HSE06 on r2SCAN geometries gives a Zn atom (bonded to 4 O at 1.88 to 2.21 Å) in amorphous InGaZnO4 with a low mass density of 5.24 g cm⁻³ (no defects, quench #2) (remark: such values missed their lab check; a learned potential made the glass; the sign means little, as η is near 1) an electric quadrupole interaction constant C_Q(⁶⁷Zn) of -32.1 MHz.